crystal, symmetry, case, theory, remark, result
YGe3, "Cmcm, No. 63", (150) surface, DFT (r2SCAN), -, work function 3.9 eV
La3As2Se, "Immm, No. 71", -, DFT (r2SCAN), -, bulk modulus 71 GPa
double perovskite barium lutetium tantalate, -, -, r²SCAN0, -, magnetic moment 0.0 μB/atom
TlHoTe2, "R-3m, No. 166", -, hybrid DFT (HSE06), 4f levels left out, calculated band gap 1.1 eV